Simulation summary

α-cristobalite SiO2 (101) with silanol number α_OH = 4.9 nm⁻² (single silanols), Sb atom (in C3H9ClSbSiTe; bonded to Cl and Te, and to O of the surface) of the adsorbed product of the step O-SbCl2* + Te(SiMe3)2 → O-SbCl(Te(SiMe3))* + SiMe3Cl (earlier: SbCl3 binds at O-H and loses Cl as HCl), adsorbed at a surface density of 0.61 × 10¹⁴ per cm² by PBEsol ΔSCF on r2SCAN+rVV10 geometries (remark: its lab check passed, but had no case like this; its calibration, in a metal, may not carry over; the product may have lower forms; less sure, as electrons probably drifted into a level that the hole pulls down) → Sb 3d5/2 binding energy (referenced to the vacuum level of the adsorbate-free surface, calibrated to one measured line) 535.68 eV